First-principles data

HfWN2 (No. 187), O_N, 5.56% O substitution
functional: DFT (PBE)
density of states within about 0.4 eV of the Fermi energy: 0.247 states/eV per atom

beta-Nb2C
functional: optB88-vdW
density of states within about 0.4 eV of the Fermi energy: 0.505 states/eV per atom

Ni2GeSi (Pmn21), (100) surface, 8.5 Å film
functional: AM05
density of states within about 0.2 eV of the Fermi energy: 0.482 states/eV per atom

Hf4CN3 (No. 221)
functional: DFT (PBEsol)
V/N: 12 Å^3/atom